Simulation summary

With DFT (r2SCAN), we obtain for trigonal RaInIO6 (P312, trigonal) an abs(C_Q) for O of 8.67 MHz and a highest zero-field quadrupole resonance frequency of the O nuclei of 2.55 MHz.
Calculations on PtZnGe (F-43m) with DFT (r2SCAN) yield a N(E_F) with SOC of 0.40 per eV per atom.
With DFT (r2SCAN), we obtain for BaAuScS3 (P21/m) a band center ε_3p − E_VBM of occupied S states of -3.18 eV.
Calculations on trigonal SrMgAu2Al2 (P-3m1, trigonal) with DFT (r2SCAN) yield an electric field gradient V_zz at Sr of -3.20 ×10²¹ V/m², an asymmetry parameter of the electric field gradient at Sr of 0.00, an abs(C_Q) for Sr of 23.6 MHz, a highest zero-field quadrupole resonance frequency of the Sr nuclei of 3.93 MHz, an electric field gradient V_zz at Mg of 0.70 ×10²¹ V/m² and an asymmetry parameter of the electric field gradient at Mg of 0.00.
With DFT (r2SCAN), we obtain for Ti5Co6Al (Immm) a μ_0M_s of 0.36 T and a spin polarization P at the Fermi energy of 80 %.
Calculations on orthorhombic CuInGa2 (Cmcm, orthorhombic) with DFT (r2SCAN) yield a L* (CIELAB colour) of 93, a CIELAB a* of 0.00, a CIELAB b* (+ yellow, − blue) of 1 and a C* of 1.
With DFT (r2SCAN), we obtain for TiVN2 (P4/mmm) a Ti 3d PDOS at E_F (states/eV/Ti atom) of 0.32, a V 3d PDOS at E_F (states/eV/V atom) of 0.81 and a N 2p PDOS at E_F (states/eV/N atom) of 0.095.
With DFT (r2SCAN), we obtain for tetragonal BaAg3Sn (I4mm, tetragonal) a density of states at the Fermi energy of 0.36 per eV per atom.
Calculations on rhombohedral CsAcS2 (R-3m, rhombohedral) with r2SCAN+rVV10 yield a n(Cs 5p) per atom summed over filled states of 5.9, a band center ε_5p − E_VBM of occupied Cs states of -7.41 eV, a n(Ac 6d) per atom summed over filled states of 1.7, a n(Ac 5f) per atom summed over filled states of 0.5, a band center ε_5f − E_VBM of occupied Ac states of -1.74 eV and a n(S 3p) per atom summed over filled states of 4.9.
Calculations on ScRhIrGa (Pmmm) with DFT (r2SCAN) yield an electric field gradient V_zz at Ga of 2.53 ×10²¹ V/m², an asymmetry parameter of the electric field gradient at Ga of 0.72, an abs(C_Q) for Ga of 10.5 MHz and a highest zero-field quadrupole resonance frequency of the Ga nuclei of 5.67 MHz.
Calculations on schaurteite (Ca3Ge(SO4)2(OH)6·3H2O) with DFT (r2SCAN) yield a n(Ge 4s) per atom summed over filled states of 0.6, a band center ε_4s − E_VBM of occupied Ge states of -7.56 eV, a n(Ge 4p) per atom summed over filled states of 1.0, a band center ε_4p − E_VBM of occupied Ge states of -4.43 eV, a n(H 1s) per atom summed over filled states of 0.3 and a band center ε_1s − E_VBM of occupied H states of -6.02 eV.
Calculations on triclinic RbBiH2F8 (P-1, triclinic) with r2SCAN+rVV10 shifted to the HSE06 gap yield a threshold energy for direct absorption of 1 per micrometer of 5.18 eV, a calculated absorption onset energy minus bandgap of 0.04 eV, a threshold energy for direct absorption of 10 per micrometer of 5.75 eV, a direct optical absorption coefficient α at λ = 589 nm of 0.00 per μm and a limiting efficiency of a 0.5-micrometre-thick solar cell based on the direct absorption spectrum of 0.0 %.
With r2SCAN+rVV10, we obtain for tetragonal La2GeS (I41/amd, tetragonal) an average Bader charge of La of 1.60 e, an average Bader charge of Ge of -1.75 e and an average Bader charge of S of -1.44 e.
With DFT (r2SCAN), we obtain for LaCuSi3 (I4mm) a mean Bader basin volume V_Bader of La of 20.7 Å^3, a mean Bader basin volume V_Bader of Cu of 14.9 Å^3 and a mean Bader basin volume V_Bader of Si of 17.7 Å^3.
Calculations on hexagonal BaLa3Se4 (P63/mmc, hexagonal) with r2SCAN+rVV10 yield a λ at the reflectance dip of 420 nm and a reflectivity at the dip of 9 %.
With r2SCAN+rVV10, we obtain for tetragonal Cs2Yb2BiP (P4mm, tetragonal) a n(Cs 5p) per atom summed over filled states of 5.9, a band center ε_5p − E_VBM of occupied Cs states of -10.86 eV, a n(Yb 5d) per atom summed over filled states of 1.5, a n(Yb 4f) per atom summed over filled states of 13.9, a band center ε_4f − E_VBM of occupied Yb states of -0.08 eV and a n(Bi 6s) per atom summed over filled states of 1.6.
With DFT (r2SCAN), we obtain for tetragonal BaCuCm2O5 (P4/mbm, tetragonal) an ab-plane effective electron mass of 7.5 mₑ and an electron mass parallel to the c-axis of 2.2 mₑ.
With DFT (r2SCAN), we obtain for YNi2In3 (Cmcm) an Y 4d PDOS at E_F (states/eV/Y atom) of 0.64, a Ni 3d PDOS at E_F (states/eV/Ni atom) of 0.65, an In 5s PDOS at E_F (states/eV/In atom) of 0.052 and an In 5p PDOS at E_F (states/eV/In atom) of 0.28.
With DFT (r2SCAN), we obtain for tetragonal TaFeRu2 (P4/mmm, tetragonal) a mean Bader basin volume V_Bader of Ta of 12.7 Å^3, a mean Bader basin volume V_Bader of Fe of 11.0 Å^3 and a mean Bader basin volume V_Bader of Ru of 17.3 Å^3.
With DFT (r2SCAN), we obtain for trigonal BaScHO2 (P3221, trigonal) a r2SCAN gap without SOC of 4.32 eV.
Calculations on Sc2N (P63mc) with DFT (r2SCAN) yield an interband ε_2 at 0.5 eV of 42, an interband ε_2 at 0.75 eV of 25, an interband ε_2 at 1 eV of 24, an interband ε_2 at 1.25 eV of 23, an interband ε_2 at 1.5 eV of 14 and an interband ε_2 at 2 eV of 5.1.
With DFT (r2SCAN), we obtain for Zr4GeC2 (Cmcm) an ε′(633 nm) of 8.0 and an imaginary dielectric function ε_2(633 nm) of 14.
With r2SCAN+rVV10, we obtain for monoclinic KSb5S8 (Pc, monoclinic) an electron effective mass at 19° from the c axis of 0.67 mₑ, an effective mass of electrons at an angle of 19° to the normal of the (100) plane of 1.5 mₑ and an electron effective mass m_e* along the b direction of 4.5 mₑ.
With r2SCAN+U, we obtain for MnRh2O4 (Fd-3m) an electric field gradient V_zz at Mn of 0.00 ×10²¹ V/m², an electric field gradient V_zz at Rh of -2.21 ×10²¹ V/m², an asymmetry parameter of the electric field gradient at Rh of 0.00, an electric field gradient V_zz at O of -1.42 ×10²¹ V/m², an asymmetry parameter of the electric field gradient at O of 0.00 and an abs(C_Q) for O of 0.880 MHz.